{"compound": "GaF3(01-12) (6-fold coordinated site)", "system": "reaction GaCl2* + F* + HCl(g) → GaCl3* + HF(g) at a top Ga atom (originally bonded to 6 F), A = 2.01 nm² per surface cell", "method": "ωB97M-V//r2SCAN+rVV10", "remark": "not checked against measurements; a state may be metastable", "reaction energy of the ligand uptake step [eV]": 0.56}
{"compound": "gaseous CH2CH2CH2CH2CH2CH2SH", "method": "ωB97M-V//ωB97X-D3(BJ)", "remark": "not checked against measurements", "adiabatic ionisation energy to the rearranged cation [eV]": 5.33}
{"compound": "H atom transfer from adsorbed CH3CH(CH3)C(CH3)CH3 to the Al-terminated RuAl(100) surface, leaving CH3C(CH3)C(CH3)CH3*", "method": "r2SCAN+rVV10//rev-vdW-DF2", "remark": "the same calculation in rev-vdW-DF2 missed its lab check", "transition-state energy relative to the adsorbed reactant [eV]": 1.10}
{"compound": "clean (110)-oriented In0.5Ga0.5As surface", "system": "surface In atom (bonded to 3 As; 0.7 Å below the surface's top heavy atom; one of 3 alike)", "method": "r2SCAN on r2SCAN+rVV10 geometries", "remark": "the alloy is an ordered stand-in", "ground-state Bader charge of In [e]": 0.72, "Bader charge on In in the core-hole state, including the charge of the hole [e]": 0.78}
{"compound": "Si32C16O48H32 supercell representing OSG (SiCOH) with one CH2 bridge per three oxygen bridges", "system": "reaction Si-O + NH3 → Si-NH2 + H-O of one molecule with one Si-O bond, minimum from a search over such bonds", "method": "r2SCAN on r2SCAN+rVV10 geometries", "remark": "barely checked against measurements; the glass is a bond-switching model; probably about 0.2 eV too low, to judge by coupled cluster on molecules", "reaction barrier measured from the free molecule and the empty glass [eV]": 1.32}
{"compound": "reduced-density amorphous InGaZnO4 (ρ = 4.75 g cm⁻³)", "system": "O atom (neighbours Zn at 1.87 Å (which has 4 O), In at 2.03 Å (4 O), In at 2.05 Å (5 O); 2.51 Å from the defect) at an O vacancy holding one H (charge +1; as H on metal; the missing O was bonded to 3 In; nearest metals In at 2.2 Å, In at 2.2 Å, In at 3.0 Å, Zn at 3.2 Å and In at 3.7 Å)", "method": "HSE06 ΔSCF on r2SCAN geometries", "remark": "not checked against measurements; a learned potential made the glass; without the cell's charged background, about 0.2 eV higher per unit of positive charge", "O 1s core-level shift (CLS) from the mean O binding energy in the pristine film [eV]": -0.08}
{"compound": "second transition state in the aqueous cleavage of the Si-Si bond of Si(OH)3-SiH3 (a cluster model of silicon) by water", "system": "2 further explicit waters, in pure water, associative path; at this point: H transfer", "method": "ωB97M-V/SMD//B3LYP-D4", "Wiberg bond order between the central Si and the leaving Si": 0.85, "IAO charge on the central Si atom [e]": 1.54, "IAO partial charge of the leaving silicon atom [e]": 0.24}
{"compound": "conversion of adsorbed Al(CH3)2ClI and adsorbed ScI2 into adsorbed Al(CH3)ClI and adsorbed Sc(CH3)I2 on Al/Sc-terminated Al3Sc(111)", "method": "r2SCAN+rVV10//rev-vdW-DF2", "remark": "this method puts whole depositions too far uphill", "reaction energy with each species adsorbed separately [eV]": -0.63}
{"compound": "H–Kr pair (neutral atoms, isolated)", "system": "lowest state found, E(AB) − E(A) − E(B)", "method": "scalar-relativistic LDA", "remark": "not checked against measurements", "E_int at R = 0.25 Å [eV]": 468.4, "E_int at R = 0.3 Å [eV]": 314.2, "E_int at R = 0.35 Å [eV]": 222.9, "E_int at R = 0.4 Å [eV]": 164.6, "E_int at R = 0.45 Å [eV]": 124.6, "E_int at R = 0.5 Å [eV]": 95.61}
{"compound": "N,N'-diisopropylformamidine adsorbed on α-cristobalite SiO2(101) with 4.9 single silanols per nm²", "system": "coverage 0.61 per nm², intact", "method": "r2SCAN+rVV10", "deformation energy of the surface [eV]": 0.46, "adsorbate distortion energy [eV]": 0.20, "ΔE_int of the deformed adsorbate and slab [eV]": -1.88, "change in nonlocal dispersion energy on adsorption [eV]": -0.48}
{"compound": "clean (110) surface of tungsten", "system": "reaction Hf(NMe2)4 → Hf(NMe2)3* + NMe2* (Hf(NMe2)4 = tetrakis(dimethylamido)hafnium) at a full inhibitor layer of methanesulfonic acid (bound by MeSO3H → CH3SO3* + ½ H2; 6.1 per nm²), slab cell with a surface area of 1.48 nm²", "method": "rev-vdW-DF2//r2SCAN+rVV10", "remark": "not checked against measurements; an inhibitor lifts off the surface, over an unknown barrier; from a constrained structure, not a true saddle; includes a rearrangement of the surface; the inhibitors move aside, over an unknown barrier", "transition-state energy relative to the separated reactants [eV]": 3.33, "transition-state energy relative to the adsorbed state [eV]": 3.98, "ΔE_TS, inhibited minus uninhibited surface, each at its best site [eV]": 6.33}
{"compound": "Cl occupying one N lattice site in an orthorhombic-phase Hf0.5Zr0.5O2 stack with TiN(111) top and bottom electrodes and excess O at an areal density of 5.6 nm⁻²", "system": "in the electrode, 0.9 Å from interface 1, coordinated by 6 Ti, 6.3×10¹³ cm⁻²", "method": "PBEsol", "remark": "one site in one model; the oxide holds a little charge at the Fermi level; only its sign was checked against measurements", "shift in electron barrier height (positive if the EWF increases) [eV]": 0.06}